Within DFT-r2SCAN, Hg<sub>2</sub>Zn<sub>5</sub>S<sub>6</sub>Se in No. 8 is found to have a lattice parameter a of 13.09 angstrom, a length of lattice vector b of 3.911 angstrom, a c lattice constant of 11.87 angstrom and an interaxial angle β in the conventional cell of 95.74 °.

Within DFT-r2SCAN, Zr incorporated on the Nb sublattice in SrNbIr in No. 129 (1 in 8) is found to have a substitution energy E<sub>sub</sub> of -0.61 eV.